DFT results

formula	case	theory	remark	reaction barrier measured from the adsorbed reactant [eV]	E_a,app (from the gas-phase reactant) [eV]
reaction Ni(dmap)2* → Ni(dmap)* + dmap* on Al/Ni-terminated NiAl(110)	dmap: 1-dimethylamino-2-propoxide	optB88-vdW//rev-vdW-DF2	the same calculation in rev-vdW-DF2 missed its lab check; the barrier may be far too high, as the path may not begin at the reactant's lowest pose; DFT didn't follow the whole path	0.79	-1.55